the gas-phase dissociation Al(MeCp)Me2⁺ → Al(MeCp)Me⁺ + CH3 was studied in ωB97M-V//ωB97X-D3(BJ) (remark: not checked against measurements), where its 0 K dissociation energy equals 0.57 eV. the gas-phase dissociation SiBr3I⁻ → SiBr2I⁻ + Br was studied in ωB97M-V//ωB97X-D3(BJ) (remark: not checked against measurements), where its 0 K dissociation energy equals 1.87 eV. the gas-phase dissociation Hacnac⁺ → CH3NHC(CH)CH3 + CH3CO⁺ (parent molecule: 4-methylamino-3-penten-2-one) was studied in ωB97M-V//ωB97X-D3(BJ) (remark: not checked against measurements), where its 0 K dissociation energy equals 3.94 eV. Within ωB97M-V//ωB97X-D3(BJ), Ru(CO)₃(PH₃)⁺ → Ru(CO)₂(PH₃)⁺ + CO (gas phase) (remark: not checked against measurements; far from the other functionals) is found to have a 0 K dissociation energy of 1.60 eV. Within ωB97M-V//ωB97X-D3(BJ), the gas-phase dissociation Te(NMe2)2⁺ → Te(NMe2) + NMe2⁺ (remark: not checked against measurements; a ground state's spin is unsure; the ion is taken intact, though it has a lower isomer) is found to have a 0 K dissociation energy of 3.42 eV. the gas-phase dissociation MgCpBr⁺ → MgCp + Br⁺ was studied in ωB97M-V//ωB97X-D3(BJ) (remark: not checked against measurements), where its 0 K dissociation energy equals 7.23 eV. gas-phase bond cleavage in SbH₂(SiH₃)⁻ yielding SbH(SiH₃) + H⁻ was studied in ωB97M-V//ωB97X-D3(BJ) (remark: not checked against measurements; the ion is at best metastable), where its 0 K dissociation energy equals 1.86 eV. gas-phase bond cleavage in NbCl₂⁻ yielding NbCl + Cl⁻ was studied in ωB97M-V//ωB97X-D3(BJ) (remark: not checked against measurements; a ground state's spin is unsure), where its 0 K dissociation energy equals 2.89 eV. Within ωB97M-V//ωB97X-D3(BJ), the gas-phase dissociation RuO2H⁻ → RuO2 + H⁻ (remark: not checked against measurements) is found to have a 0 K dissociation energy of 4.65 eV. the gas-phase dissociation SbH2Ph⁺ → SbH2 + Ph⁺ was studied in ωB97M-V//ωB97X-D3(BJ) (remark: not checked against measurements), where its 0 K dissociation energy equals 2.53 eV. Within ωB97M-V//ωB97X-D3(BJ), the gas-phase dissociation HfCl3(OiPr)⁻ → HfCl2(OiPr)⁻ + Cl (remark: not checked against measurements) is found to have a 0 K dissociation energy of 5.00 eV. Within ωB97M-V//ωB97X-D3(BJ), the gas-phase dissociation SiFBr3⁺ → SiFBr2 + Br⁺ (remark: not checked against measurements) is found to have a 0 K dissociation energy of 5.05 eV. the gas-phase dissociation GeCl2(thf)⁻ (in loosely held pieces) → GeCl(thf) + Cl⁻ (thf: tetrahydrofuran) was studied in ωB97M-V//ωB97X-D3(BJ) (remark: not checked against measurements), where its 0 K dissociation energy equals 1.54 eV. the gas-phase dissociation HfEtCl2⁻ → HfCl2 + C2H5⁻ was studied in ωB97M-V//ωB97X-D3(BJ) (remark: not checked against measurements), where its 0 K dissociation energy equals 4.07 eV. Within ωB97M-V//ωB97X-D3(BJ), the gas-phase dissociation Ti(NH2)(NMe2)⁻ → Ti(NH2)⁻ + NMe2 (remark: not checked against measurements) is found to have a 0 K dissociation energy of 3.14 eV. the gas-phase dissociation InH2(iPr)⁻ → InH2 + iPr⁻ was studied in ωB97M-V//ωB97X-D3(BJ) (remark: not checked against measurements), where its 0 K dissociation energy equals 3.09 eV. the gas-phase dissociation TiCp(NMe2)3⁺ → Ti(NMe2)3⁺ + Cp was studied in ωB97M-V//ωB97X-D3(BJ) (remark: not checked against measurements), where its 0 K dissociation energy equals 2.47 eV. Within ωB97M-V//ωB97X-D3(BJ), the gas-phase unimolecular decomposition of the YCl₃(OH₂) cation to YCl₂(OH₂) + Cl⁺ (remark: not checked against measurements) is found to have a 0 K dissociation energy of 8.60 eV. Within ωB97M-V//ωB97X-D3(BJ), the gas-phase dissociation AlCl2(NHMe)⁻ → AlCl2⁻ + NHMe (remark: not checked against measurements) is found to have a 0 K dissociation energy of 2.42 eV. Within ωB97M-V//ωB97X-D3(BJ), the gas-phase unimolecular decomposition of the GeF₂(NH₂) cation to GeF(NH₂) + F⁺ (remark: not checked against measurements) is found to have a 0 K dissociation energy of 11.99 eV. Within ωB97M-V//ωB97X-D3(BJ), the gas-phase dissociation SiMe2Et⁺ → SiMe2 + C2H5⁺ (remark: not checked against measurements) is found to have a 0 K dissociation energy of 4.40 eV. Within ωB97M-V//ωB97X-D3(BJ), MoO₂Cl₂(AsH₃)⁻(g, loosely bound complex) → MoO₂Cl(AsH₃)(g) + Cl⁻(g) (remark: not checked against measurements) is found to have a 0 K dissociation energy of 2.57 eV. gas-phase bond cleavage in ZrBr₂⁻ yielding ZrBr + Br⁻ was studied in ωB97M-V//ωB97X-D3(BJ) (remark: not checked against measurements; a ground state's spin is unsure), where its 0 K dissociation energy equals 3.02 eV. the gas-phase dissociation SiFCl3⁻ → SiCl3 + F⁻ was studied in ωB97M-V//ωB97X-D3(BJ) (remark: not checked against measurements), where its 0 K dissociation energy equals 3.87 eV. Within ωB97M-V//ωB97X-D3(BJ), the gas-phase unimolecular decomposition of the CH₃CHF cation to CH₃CF + H⁺ (parent molecule: 1-fluoroethyl radical) (remark: not checked against measurements) is found to have a 0 K dissociation energy of 9.35 eV. Within ωB97M-V//ωB97X-D3(BJ), the gas-phase dissociation IO2⁻ → IO + O⁻ (remark: not checked against measurements; unsure, as CCSD(T) disagrees) is found to have a 0 K dissociation energy of 3.38 eV. the gas-phase unimolecular decomposition of the BrO₂ cation to BrO + O⁺ was studied in ωB97M-V//ωB97X-D3(BJ) (remark: not checked against measurements; spin-contaminated), where its 0 K dissociation energy equals 5.16 eV. the gas-phase dissociation ZnFI⁻ → ZnF + I⁻ was studied in ωB97M-V//ωB97X-D3(BJ) (remark: not checked against measurements), where its 0 K dissociation energy equals 1.41 eV. the gas-phase dissociation SnCl2(NMe2)⁺ → SnCl2 + NMe2⁺ was studied in ωB97M-V//ωB97X-D3(BJ) (remark: not checked against measurements; a ground state's spin is unsure; the ion is taken intact, though it has a lower isomer), where its 0 K dissociation energy equals 1.86 eV. the gas-phase reaction Mg(NH₂)₂⁻ → Mg(NH₂)⁻ + NH₂ was studied in ωB97M-V//ωB97X-D3(BJ) (remark: not checked against measurements), where its 0 K dissociation energy equals 2.63 eV. Within ωB97M-V//ωB97X-D3(BJ), the gas-phase dissociation Ta(NtBu)(OH)2⁻ → Ta(OH)2 + NtBu⁻ (remark: not checked against measurements; a ground state's spin is unsure) is found to have a 0 K dissociation energy of 6.17 eV. Within ωB97M-V//ωB97X-D3(BJ), ZrCl(NH₂)₂⁺ formation from gaseous ZrCl₂(NH₂)₂⁺ by neutral loss of Cl (remark: not checked against measurements) is found to have a 0 K dissociation energy of 2.34 eV.